{"formula": "glassy In2O3", "case": "In atom (bonded to 5 O; 3.25 Å from the defect) at interstitial H (charge -1; as a hydroxyl; nearest metals In at 2.5 Å, In at 2.6 Å, In at 2.6 Å, In at 2.7 Å and In at 3.0 Å)", "xc": "r²SCAN", "remark": "such values missed their lab check, which had only other elements; a learned potential made the glass; it may ionize in a larger cell; metals trap two of the electrons, and in HSE06 such forms are almost never as stable as charge +1; includes a lasting rearrangement of the glass", "quadrupole coupling C_Q of ¹¹⁵In [MHz]": 244, "field-gradient asymmetry η": 0.49}